DFT results

[Ru(HO2)(OH)3(H2O)2] (solvent: water), octahedral, triplet, ligand bound by 1 O, protonated at O; ligand, in any protonation state: peroxide by B3LYP-D4/C-PCM with 12 explicit outer waters → average distance between Ru and the ligand's coordinating O 1.917 Å, Ru–O(H) bond length (avg.) 1.966 Å, average Ru–O distance to the coordinated water molecules 2.106 Å, number of hydrogen bonds accepted from the solute by outer-shell water molecules 6, no. of H-bonds accepted from outer H₂O 6
dication [Ru(HO2)2(H2O)4]²⁺ in water, octahedral, singlet, ligand bound by 2 O, protonated at O ×2; ligand, in any protonation state: peroxide by B3LYP-D4/C-PCM with 12 explicit outer waters → average distance between Ru and the ligand's coordinating O 1.832 Å, average Ru–O distance to the coordinated water molecules 2.101 Å, number of hydrogen bonds accepted from the solute by outer-shell water molecules 9, no. of H-bonds accepted from outer H₂O 2